DFT-PBE gives t-Te (+1% (0001) biaxial strain) a minimum optical phonon frequency ω_min at the Γ point (imaginary modes negative) of 82.09 cm⁻¹.